| formula | system | method | shortest Ru-N distance to the leaving ligand in the reactant [Å] | longest Ru-N distance to the leaving ligand in the reactant [Å] | total Wiberg-Mayer bond order to the leaving ligand | Bader charge on the leaving ligand in the reactant [e] | electronic dissociation energy to unrelaxed fragments [kJ/mol] |
|---|---|---|---|---|---|---|---|
| the gas-phase reaction Ru(tBu-amd)2(CO)2 → Ru(tBu-amd)(CO)2 + tBu-amd | tBu-amd: N,N'-di-tert-butylacetamidinato | PBE0-D3(BJ) | 2.116 | 2.152 | 0.81 | -0.43 | 446 |